Computed values

formula; symmetry; system; theory; remark; volume [Å3/atom]
gadolinium rhodium hydride (GdRhH6); R-3m, No. 166; -; revM06; -; 8.5
iridium aluminum oxide (IrAlO4); Cmmm, No. 65; -; SevenNet-l3i5 (machine-learned potential); -; 10.2
Ru-Cu-Co compound Ru2Cu2Co; Immm, No. 71; -; HSE06 hybrid DFT; doubtful: it relaxed to a cell whose proportions differ from the given one's by over 8%; 13.1
AlB7N8; P3m1; +0.5% biaxial strain in the (0001) plane; PET-OMat-S (machine-learned potential); -; 6.6